{"formula": "ScPdNiSi₃", "sg": "C2/m", "xc": "HSEsol", "DOS within ~0.4 eV of E_F [states/eV per atom]": 0.297}